Computed values

| crystal | functional | remark | Schottky barrier to the conduction band [eV] | Schottky barrier to the valence band [eV] |
|---|---|---|---|---|
| δ-Ni2Si (101)/hexagonal InN (10-10) stack | r2SCAN+rVV10 with HSE06 band edges | this method failed a lab check: a barrier's change between two metals on one substrate | -0.69 | 1.37 |